Within optB86b-vdW on r²SCAN geometries, a molybdenum-on-tantalum substitution in cubic TaC (Fm-3m, no. 225) (remark: not checked against measurements) is found to have a solution energy (against bulk Mo and bulk Ta) of 1.52 eV.
the Langmuir–Hinshelwood step cyclo[C(C)CHCHC(CC)CHCH](a) + O(a) → cyclo[C(C)CCHC(CC)CHCH](a) + OH(a) over Ru(0001) was studied in harmonic transition-state theory on rev-vdW-DF2 (remark: this method missed its lab check on barriers; the barrier may be too low, as DFT didn't follow the whole path), where its log10 of the forward rate constant in s⁻¹ (200 °C, per site at unit coverages) equals -6.9, its log10 of the forward rate constant in s⁻¹ (300 °C, per site at unit coverages) equals -3.3, its log10 of the forward rate constant in s⁻¹ (400 °C, per site at unit coverages) equals -0.8 and its log10 of the backward rate constant in s⁻¹ (300 °C, per site at unit coverages) equals 5.3.
Within LDA, w-AlN with 6.25% Zr and 2.08% compensating vacancies on the cation sublattice ((0001) film, -1% biaxial strain, one Al44Zr3N48 SQS, single-domain) (remark: the same calculation in r2SCAN+rVV10 missed its lab check) is found to have a piezoelectric constant d33,f of a clamped film (along its normal) of 6.50 pm/V.
benzene adsorbed on Si0.5Ge0.5(100)-(2×1), with one H on each dimer atom (coverage 0.82 per nm², intact) was studied in r²SCAN+rVV10 (remark: one random arrangement of the alloy), where its net Bader charge on the adsorbate equals 0.01 e and its vacuum level shift on adsorption equals -0.07 eV.
Within r²SCAN, a Zn atom (bonded to 5 O; to 4 O without the defect; 2.58 Å from the defect) at interstitial H (charge -1; as a hydroxyl; nearest metals Zn at 2.3 Å, Ga at 2.5 Å, Zn at 2.6 Å, In at 2.8 Å and Zn at 2.9 Å) in amorphous phase of In-Ga-Zn-O with 4:2:3 cation stoichiometry (remark: such values missed their lab check; a learned potential made the glass; it may ionize in a larger cell; metals trap two of the electrons, and in HSE06 such forms are almost never as stable as charge +1; includes a lasting rearrangement of the glass) is found to have a quadrupole coupling C_Q of ⁶⁷Zn of 9.4 MHz and a field-gradient asymmetry η of 0.78.
Within r²SCAN, H at the coincidence interface of Cu(111) with Ta-terminated rock-salt TaN(111) (most stable interstitial site, one solute atom per 0.72 nm², matched at 13:9 surface cells, rotated by 13.9°, TaN strained by -2.3% and -2.3%) (remark: not checked against measurements; an idealized interface, with no sites tried inside the TaN; the partner has distorted) is found to have a segregation energy from an interstitial site in bulk Cu (negative if bound) of -0.63 eV.
the gas-phase dissociation TaCl4(NSi2H6)⁻ → TaCl3(NSi2H6)⁻ (rearranged) + Cl was studied in ωB97M-V//ωB97X-D3(BJ) (remark: not checked against measurements), where its dissociation energy at 0 K equals 4.26 eV.
the gas-phase dissociative electron attachment e⁻ + Ge(NHMe)(NEtMe) → Ge(NEtMe)⁻ + NHMe was studied in ωB97M-V//ωB97X-D3(BJ) (remark: not checked against measurements; a ground state's spin is unsure), where its thermochemical threshold energy at 0 K equals 3.00 eV.